| compound | space group | functional | density [g/cm³] | energy above competing phases [meV/atom] | observed |
|---|---|---|---|---|---|
| orthorhombic GaTeI | Pnnm, No. 58 | optB86b-vdW | 5.20 | -23 | GaTeI (phase not stated): density 4.75 g/cm³ |